Computed values

With DFT (r2SCAN), we obtain for the Y<sub>W</sub> defect in WP<sub>2</sub> in C2/m, No. 12 (1/12 substitution) a mean density of states in a window of roughly ±0.4 eV centred on E<sub>F</sub> of 0.313 states/eV per atom.
Calculations on Sr3ScTi2O9 in P-3m1 with SCAN+rVV10 yield a mean density of states in a window of roughly ±0.4 eV centred on E<sub>F</sub> of 0.412 states/eV per atom.
With AM05, we obtain for the neutral Li<sub>Ti</sub> defect (site 3 of 3) in LiTi<sub>3</sub>O<sub>6</sub> in R3, No. 146 (relative to the pure elements, supercell of 40 atoms) (remark: doubtful: it includes the strain energy of another functional's geometry) a formation energy of 0.70 eV.
Calculations on a neutral Te vacancy (next to 1 La and 5 Y) in LaY3Te4 in Cmmm (48-atom cell) with rev-vdW-DF2 yield a mean density of states in a window of roughly ±0.4 eV centred on E<sub>F</sub> of 0.611 states/eV per atom.
Calculations on Co<sub>3</sub>Ag<sub>2</sub>PdSb<sub>6</sub> in R-3, No. 148 with GAM yield a volume of 20.4 Å³ per atom.
With DFT-PBEsol, we obtain for the Ag<sub>Cd</sub> defect (site 2 of 3) in ordered Cd<sub>0.5</sub>Zn<sub>0.5</sub>Te in C2, No. 5 (1/9 substitution) a calculated largest E<sub>g</sub> near the Fermi energy of 0.765 eV and a calculated energy gap between occupied and unoccupied states of 0.000 eV.
With MACE-MPA-0 (machine-learned potential), we obtain for YAlCO in P63mc a shear modulus (VRH average) of 96.06 GPa, a VRH Young's modulus of 240.1 GPa, a C<sub>11</sub> of 302.4 GPa, a C<sub>12</sub> of 102.0 GPa, a C<sub>13</sub> of 97.81 GPa and a C<sub>33</sub> of 246.4 GPa.
With hybrid DFT (HSE06), we obtain for Hg substituting for In (site 1 of 2) in MgIn2Se4 in I-4 (1 in 10) (remark: doubtful: it includes the strain energy of another functional's geometry) a substitution energy of 2.52 eV.
Calculations on a sheet of 6H-PbI2 in P3m1 (2 layers) with PBE0@PBE yield an electron affinity of 3.33 eV.
Calculations on MgPd<sub>14</sub>Sb in P4/mmm, No. 123 with DFT-PBEsol yield a mean density of states in a window of roughly ±0.4 eV centred on E<sub>F</sub> of 1.148 states/eV per atom.
Calculations on ordered BaSe<sub>0.5</sub>Te<sub>0.5</sub> in P4/mmm, No. 123 with DFT-PBEsol yield a volume of 38.6 Å³ per atom.
With HSEsol, we obtain for Cd3Hg2Se2Te3 in Cm a calculated VBM–CBM gap of 0.59 eV.